First-principles data

According to PET-MAD-S 1.6 (machine-learned potential), TiIrRh2 (P4/mmm) has an enthalpy of mixing ΔH$_{mix}$ from the Pm-3m end members TiIr$_3$ and TiRh$_3$ of -5.820 meV atom⁻¹. According to WC, Ti2IrRh5 (I4/mmm) (remark: doubtful: it includes the strain energy of another functional's geometry) has an enthalpy of mixing ΔH$_{mix}$ from the Pm-3m end members TiIr$_3$ and TiRh$_3$ of -2.387 meV atom⁻¹.